r2SCAN gives a (001)-oriented Mn4N3 surface (I4/mmm, no. 139) an E_surf of 1.12 J/m^2.

r2SCAN predicts that a (110)-oriented CuAl2-type Ta2Ni surface (no spin) has an E_surf of 2.96 J/m^2.

r2SCAN gives a (21-31)-oriented La4Sn3GeO14 surface (R-3m, no. 166) (remark: may be polar) an E_surf of 1.30 J/m^2.

r2SCAN gives the (131) surface of Ti4GeN2 (Cmcm) an E_surf of 1.90 J/m^2.

r2SCAN+U predicts that a (01-1)-oriented surface of rhodonite (manganese metasilicate) has an E_surf of 0.68 J/m^2.

r2SCAN gives a (01-15)-oriented LuHfHO3 surface (R3m, no. 160) an E_surf of 1.19 J/m^2.

r2SCAN predicts that a (211)-oriented CoRu3Ga4 surface (Im-3m, no. 229) has an E_surf of 1.98 J/m^2.

r2SCAN+rVV10 predicts that a (211)-oriented Ba8Au4AsP3 surface (Pm-3m, no. 221) has an E_surf of 0.72 J/m^2.